a-HfO2-coated WS2 monolayer, Hf atom (bonded to 6 O at 1.93 to 2.41 Å; 2.5 Å from the defect's centre; 6.1 Å into the amorphous HfO2 from the interface) at an O vacancy (charge +2; 4.2 Å into the amorphous HfO2 from the interface) in a stack; r²SCAN ΔSCF on HSE06+D3(BJ) geometries (remark: atoms' shifts narrowly missed their lab check; one small model of the interface; the frozen core made Hf's shifts 21% too large in test molecules); core-level shift (CLS) of Hf 4f from its mean binding energy inside the pristine (defect-free) amorphous HfO2 0.45 eV
α-AlF3(01-12) at its sixfold-coordinated site, ligand transfer F* + AlH(CH3)2 → H* + AlF(CH3)2, which hands H to a top Al atom (originally bonded to 6 F), lateral cell area of 1.92 nm²; RPBE//r²SCAN+rVV10 (remark: not checked against measurements); ΔE_ads before reaction (negative if bound) -1.51 eV; energy change of reaction, separated reactants to products after desorption -0.11 eV; ΔE_rxn (separated reactants → adsorbed products, before desorption) -1.75 eV; energy of the desorbed gaseous product relative to its adsorbed state 1.64 eV
(101) surface of α-cristobalite SiO2 with 4.9 Q³ silanols/nm², band of the Si-O stretch of O bonded to Mo and Si (mixed with the Mo-O stretch of O bonded to Mo and Si; one mode per cell) at the reacting site after the step O-Mo(NMe2)3* → O-MoH(NMe2)2* + MeN=CH2 (earlier: Mo(NMe2)4 binds at O-H and loses NMe2 as HNMe2), lateral cell size 1.6 nm²; r²SCAN+rVV10 (remark: the product may have lower forms); average length of the bonds undergoing the stretching vibration 1.610 Å; k∥ (Cartesian, interatomic, along the bond) 24.6 eV/Å²; relative contribution of the named vibration to the band 68 %
Si-H bond of SiH2(SiH3)-H, a model cluster for silicon, oxidized by aqueous H2O2 in the presence of HCl, 3 additional explicit water molecules, 1 M preassociated etchant, single-step oxidation; PBE0-D3(BJ)/SMD//B3LYP-D4 (remark: this method missed its lab check); ΔG of the reactant complex vs. separated reactants (25 °C) 29.7 kJ mol⁻¹; TS free energy vs. isolated reactants (Si-O and H-O made, Si-H and O-O broken, with H transfer) at 25 °C 121.4 kJ mol⁻¹; Gibbs free energy change from the separated reactants to the product complex at 25 °C -401.5 kJ mol⁻¹
Al(CH3)3 + (CH3)2NNH2 → Al(CH3N(CH3)NH)(CH3)2 + CH4 (protonolysis, gas phase); transition-state theory with Eckart tunneling on ωB97M-V//ωB97X-D3(BJ) (remark: this method missed its lab check on rates); decadic logarithm of the fraction of reactive collisions in the infinite-pressure limit at 100 °C -7.5; decadic logarithm of the fraction of reactive collisions in the infinite-pressure limit at 200 °C -7.2; decadic logarithm of the fraction of reactive collisions in the infinite-pressure limit at 300 °C -7.0; decadic logarithm of the fraction of reactive collisions in the infinite-pressure limit at 400 °C -6.8
bare Co(0001), C atom (bonded to H and 2 C, and to 2 Co of the surface) of intact adsorbed MgCp2, coverage 1.19 per nm²; RPBE ΔSCF on r²SCAN+rVV10 geometries (remark: its lab check passed, but had no case like this; partly dissociated, with a bond stretched by over 18%; at best metastable, as a reacted form is lower); BE(C 1s) relative to the Fermi edge with single-line experimental calibration 284.64 eV
wurtzite ZnO (P63mc), interstitial N, charge +1, 2 unpaired electrons, no free-carrier scattering, 1e20 defects/cm³, 300 K, relaxation-time approximation; r²SCAN + T-matrix and Boltzmann transport (remark: this method missed its lab check on dopants that give free carriers; the defect's scattering is probably a little low; leaves out scattering by the defect's spin or reorientation; rough, as an atom is too loosely held to be harmonic); 50% accumulation frequency of the lattice thermal conductivity 1.9 THz; phonon mean free path at 50% cumulative thermal conductivity 130 nm
the aqueous oxidation of the Si-H bond of SiH3-H by ClO⁻, 3 further explicit waters, etchant at 1 mol/L, multistep oxidation; PBE0-D3(BJ)/SMD//B3LYP-D4 (remark: this method missed its lab check; the change with temperature is unreliable; only the oxidant's O transfer was searched, and its Cl transfer may be much faster); base-10 logarithm of the per-bond Eyring rate in s⁻¹ at 80 °C and an etchant concentration of 1 mol L⁻¹ 0.6
amorphous In-Zn mixed oxide with a molar In-to-Zn ratio of 2:1, H atom (of a hydroxyl; nearest O at 0.983 and 1.97 Å; its O has In at 2.25 Å (which has 6 O), In at 2.29 Å (6 O), In at 2.30 Å (6 O)) at interstitial H (charge +1; as a hydroxyl; nearest metals Zn at 2.4 Å, In at 2.5 Å, In at 2.6 Å, In at 2.7 Å and Zn at 2.8 Å); r2SCAN (remark: such values missed their lab check, which had only other elements; a learned potential made the glass); C_Q(²H) 0.242 MHz; ηQ 0.09
hydroxylated monoclinic HfO2(-111) surface (2.3 terminal OH/nm², 2.3 bridging OH/nm²), N atom (in C4H13N2OSn; bonded to 2 C and Sn, and to Hf of the surface) of the adsorbed product of the step O-Sn(NMe2)3* + H2O → O-Sn(NMe2)2(OH)* + HNMe2 (earlier: Sn(NMe2)4 binds at O-H and loses NMe2 as HNMe2), at a coverage of 0.76/nm²; r²SCAN ΔSCF on r²SCAN+rVV10 geometries (remark: not checked against measurements; the product may have lower forms); N 1s XPS peak shift in binding energy, referenced to the N site bonded to 2 C and Sn in the gas-phase TDMASn precursor 0.11 eV; N 1s core-electron binding-energy shift excluding final-state relaxation, relative to N coordinated by 2 C and Sn in gas-phase Sn(NMe₂)₄ 1.35 eV; final-state (screening) part of the N 1s shift relative to N bonded to 2 C and Sn in gaseous Sn(NMe2)4 -1.24 eV
amorphous In-Zn mixed oxide with a molar In-to-Zn ratio of 5:1, In atom (bonded to 5 O; to 6 O without the defect; 2.52 Å from the defect) at an O vacancy (charge +2; the missing O was bonded to 4 In; nearest metals In at 2.4 Å, In at 2.4 Å, In at 2.5 Å, In at 2.6 Å and Zn at 3.7 Å); r2SCAN (remark: such values missed their lab check, which had only other elements; a learned potential made the glass); C_Q (e²qQ/h) of ¹¹⁵In 296 MHz; ηQ 0.87
wurtzite AlN alloyed with Mg and Ge at 4.17% and 4.17% of the cation sites, respectively, zero external stress, random alloy modelled by one Al44Mg2Ge2N48 SQS; HSE06 on r²SCAN+rVV10 geometries (remark: this method missed its lab check); calculated bandgap energy (counting any defect levels) 5.14 eV